First-principles data

Calculations on a defect pair of a P-on-N substitution and a Be-on-Ga substitution in wurtzite gallium nitride in P6<sub>3</sub>mc (global-minimum configuration found for each charge state) with HSE06 (remark: not checked against measurements) yield a (0/-1) charge transition level above the VBM of 1.17 eV, a rate of change with pressure of E<sub>T</sub> − E<sub>V</sub> for the (0/-1) level of 6 meV/GPa and a pressure coefficient of E<sub>C</sub> − ε(0/-1) of 32 meV/GPa.
With r2SCAN on HSE06 geometries, we obtain for a Hg-on-Si substitution in alpha-quartz silica in P3<sub>2</sub>21 (charge +1, spin 3/2, about C1 symmetry, nucleus: Si with 4 O at 1.60 to 1.67 Å, 1.67 Å from the atom with the most spin) (remark: a lower, rearranged state exists; the ground state is unsure; the isotropic part lacks core polarization) a ²⁹Si isotropic hyperfine coupling constant of 11.3 MHz and an A<sub>dip</sub>(²⁹Si) (A∥ = A<sub>iso</sub> + 2A_dip) of -0.30 MHz.
With HSE06, we obtain for a defect pair of a vanadium-on-Si substitution and a B-on-Si substitution in 4H-silicon carbide (4H polytype, charge -1, spin 1/2, on the hexagonal site of Si and the quasi-cubic site of Si, about C1 symmetry, nucleus: V with 4 C at 1.95 to 2.02 Å, part of the defect and with the most spin) (remark: transition-metal guests' couplings missed their lab check; the orbital term is left out, and may be large) a ⁵¹V principal hyperfine parameter A<sub>ii</sub> closest to zero of -52.5 MHz, a principal ⁵¹V hyperfine coupling constant of intermediate magnitude of 91.5 MHz, an A(⁵¹V) principal value (largest in magnitude) of -229 MHz and a core-electron contribution to the ⁵¹V Fermi contact coupling of -253 MHz.
With PBE0-D3(BJ)/SMD//B3LYP-D4 with 12 explicit outer waters, we obtain for the aqueous equilibrium [Cu(H2O)6]²⁺ + C8H4O4²⁻ ⇌ [Cu(C8H4O4)(H2O)4] + 2 H2O (ligand, in any protonation state: phthalate) (remark: the same calculation in ωB97M-V/SMD missed its lab check; the method's mean absolute error on like measurements is 3.3 log units) a log10 of the association constant at 25 °C of 8.0.
With HSE06 (partly with r2SCAN force constants) + T-matrix and Boltzmann transport, we obtain for a Cr-on-Sn substitution in tetragonal rutile tin dioxide (neutral charge state, spin moment 2 μ<sub>B</sub>, defect density 1×10²⁰ cm⁻³, within the RTA at 300 K) (remark: the same calculation in r2SCAN missed its lab check; leaves out scattering by the defect's spin or reorientation) a phonon frequency at 50% cumulative lattice thermal conductivity of 2.8 THz and a phonon mean free path at 50% cumulative thermal conductivity of 83 nm.
With HSE06 on r2SCAN geometries, we obtain for a Ga atom (bonded to 4 O; 3.65 Å from the defect) at an O vacancy (charge 0; the missing O was bonded to 1 In, 1 Ga and 2 Zn; nearest metals Zn at 1.7 Å, In at 1.7 Å, Zn at 1.8 Å, Ga at 2.4 Å and Ga at 3.6 Å) in In-Ga-Zn oxide (amorphous, 1:4:1 metal atomic ratio) (remark: such values missed their lab check; a learned potential made the glass) a ⁷¹Ga QCC (C_Q) of 25.1 MHz.
Calculations on an O atom (bonded to C; one of 3 alike) of intact adsorbed Cr(CO)6 on bare Ru(0001) (coverage 0.99 per nm²) with r2SCAN ΔSCF on r2SCAN+rVV10 geometries (remark: not checked against measurements; at best metastable, as a reacted form is lower) yield an O 1s BE shift, initial-state part (adsorbate-free surface WF added, reference: O bonded to C in gas-phase Cr(CO)<sub>6</sub>) of 0.12 eV.
With r2SCAN+rVV10, we obtain for one Ca atom on substrate-free monolayer 1H-MoSe<sub>2</sub> with a Mo-centred vacancy including three of its first-shell Se atoms (cut from the top face) (transition state for permeation through the layer) (remark: the saddle is unconfirmed) a z − z<sub>mid</sub>, with z<sub>mid</sub> the mid-plane of the sheet of -0.48 Å, a Q<sub>B</sub>(Ca) of 1.39 e, a site-projected moment of Ca (Hirshfeld scheme) of 0.00 μ_B, a net magnetic moment (spin) of 0.0 μ_B, a minimum Ca–Se distance of 2.73 Å and a minimum Ca–Mo distance of 3.19 Å.